Computed values

Within rVV10, MgCaAsCl (R-3m, #166) (pressure: 6 GPa) is found to have a softest optical mode frequency at q = 0 (negative if unstable) of 89.49 1/cm.